Sc3AsTe (P21/m), Bi substituting for Sc (12-fold site), 1 in 18 by OFR2 → density of states within about 0.4 eV of the Fermi level 0.743 states/eV per atom
A-La₂O₃, germanium atom occupying an oxygen lattice site (6-fold site), 1 of 18 replaced by HSE (remark: doubtful) → computed widest gap near the Fermi level 1.183 eV [measured: undoped La2O3 (P-3m1): band gap = 5.4 eV]
FeCoPt (I4mm), (100) facet, thickness t = 6.7 Å by HSE12s → net magnetic moment 2.0 μB per atom
AlSbSe4 (C2/m), neutral Se interstitial, 36-atom cell by rVV10 → largest shift of a host atom 0.231 Å
ZrTa₅Mo₆ (Immm), (001) facet, thickness t = 20.4 Å by HSE03 → computed band gap 0.0 eV
Mg3HfAu4 (P4/mmm) by GGA-PBEsol (remark: without LO-TO splitting) → highest zone-center phonon frequency 268 cm⁻¹
Hf3ZrN3 (R3m), (11-20) surface, 4.8 Å film by r²SCAN (remark: doubtful: the average over energy may be far from the value at the Fermi level itself, and can even change the other way) → density of states within about 0.2 eV of the Fermi level 0.595 states/eV per atom
CuAuO2 (P63/mmc), (10-10) surface, 5.2 Å film by GGA-PBEsol → work function 5.9 eV
Ir7Co (Fm-3m), Rh substituting for Co, 1 in 4 by PBEsol+DMFT → largest lasting moment of a d shell in the paramagnet 0.725 μB, largest instantaneous moment of a d shell 1.644 μB
Ca₂Pt₃Cu (R3̄m), lithium atom occupying a copper lattice site, 1 of 4 replaced by r²SCAN → substitution energy -0.2 eV
La₂Pd₅Pt₇Sb₂ (Fmm2) by GGA-PBEsol → density of states within about 0.4 eV of the Fermi level 0.357 states/eV per atom, energy of mixing from LaPd6Sb and LaPt6Sb in the P4/mmm structure -17.16 meV/atom
Rh₆Zn₅B (Immm) by vdW-DF2 → density of states within about 0.4 eV of the Fermi level 0.657 states/eV per atom
PtAu₁₅ (P6̄m2), neutral vacancy on the gold sublattice (site 5 of 5), 32-atom supercell by BEEF-vdW → density of states within about 0.4 eV of the Fermi level 0.324 states/eV per atom
Ti₄GeSb₇ (Pm), neutral vacancy on the titanium sublattice (site 3 of 4), pure-element reservoirs, 24-atom supercell by GGA-PBEsol → formation energy 2.0 eV
LaCrSe3 (Pnma), (010) surface, 3.9 Å film by GGA-PBEsol → mean distance to the nearest neighbour 2.470 Å, distance between the film's outermost nuclei 3.426 Å, shortest distance between two atoms 2.357 Å
Y3Zr2N4 (P-3m1) by LDA → density of states within about 0.4 eV of the Fermi level 0.398 states/eV per atom
Cd5STe4 (Cm), Bi substituting for Te (site 2 of 2), 1 in 12 by HSE → computed widest gap near the Fermi level 0.860 eV, computed gap between filled and empty levels 0.000 eV
Sr₄Mg₃Al (P4/mmm), neutral vacancy on the strontium sublattice (8-fold site), 32-atom supercell by r²SCAN → density of states within about 0.4 eV of the Fermi level 0.783 states/eV per atom
La2MnPt3As4 (P-4m2), neutral Pt vacancy (4-fold site), 30-atom cell by PBEsol+DMFT (remark: not the ground state) → largest lasting moment of a d shell in the paramagnet 3.459 μB, largest instantaneous moment of a d shell 3.619 μB
TiTaNbRh (P4mm), (110) facet, thickness t = 4.5 Å by GGA-PBEsol → density of states within about 0.2 eV of the Fermi level 1.157 states/eV per atom
KMnF₃ (Pnma), cadmium atom occupying a manganese lattice site, 1 of 8 replaced by HSE (remark: not the ground state; doubtful: two programs disagree under PBEsol) → substitution energy 1.9 eV
MgVI₄, neutral vacancy on the iodine sublattice (next to 1 Mg and 2 V) in a sheet, 36-atom supercell by r²SCAN (remark: doubtful) → computed widest gap near the Fermi level 0.978 eV
SrPt₂CuSi₂ (P3̄m1), (101̄0) facet, thickness t = 10.8 Å by HSEsol → computed band gap 0.0 eV
Ba₂AuTe₂F₂ (P4̄m2), bromine atom occupying a tellurium lattice site, 1 of 8 replaced by optB88-vdW (remark: doubtful: it includes the strain energy of another functional's geometry) → substitution energy -1.9 eV